DFT results

1. (1 0 0)-oriented Ba3AlAs3 surface (space group No. 64): r2SCAN+rVV10 oxygen adsorption energy E_ads using this trial's XC functional 0.04 eV, sulfur adsorption energy E_ads using this trial's XC functional -1.23 eV, adsorption energy difference (O minus S) with the trial's exchange-correlation functional 1.27 eV
2. (0 0 1)-oriented Li2Ru4Ga2Al3 surface (space group No. 139): r2SCAN+rVV10 oxygen adsorption energy E_ads using this trial's XC functional -2.26 eV, H2O adsorption energy with the functional used in this calculation -0.70 eV, relative adsorption energy ΔE_ads(O) − ΔE_ads(H2O) with the try's XC functional -1.56 eV